Q: What does r2SCAN ΔSCF give for a Zn vacancy defect adjacent to a S dopant on an O site (Vac_Zn–S_O) in zinc oxide (ZnO) (charge 0, atom: Zn with 3 O at 1.97 to 1.98 Å and 1 S at 2.36 Å, 2.0 Å from the defect) (remark: such values missed their lab check, which had only other elements)?
A: The EB(Zn 2p) − EB(Zn 2p, perfect crystal) is 0.28 eV, the Zn 2p BE shift due to initial-state effects, relative to the perfect lattice is 0.66 eV and the ΔEB(Zn 2p) due to final-state effects (vs. the pristine host) is -0.38 eV.

Q: What does LAK ΔSCF on r2SCAN geometries give for a Zn atom (with a share of the trapped electrons; neighbours O at 1.94, 1.96 and 2.09 Å; nearest metal In at 2.66 Å; 1.96 Å from the defect) at an O vacancy (charge 0; the missing O was bonded to 1 In, 2 Ga and 1 Zn; nearest metals In at 1.6 Å, Zn at 2.0 Å, Ga at 2.3 Å, Ga at 2.5 Å and Ga at 2.8 Å) in amorphous InGaZnO4 (remark: not checked against measurements; a learned potential made the glass)?
A: The Zn 2p core-level binding energy shift relative to the Zn average in the defect-free film is -0.32 eV.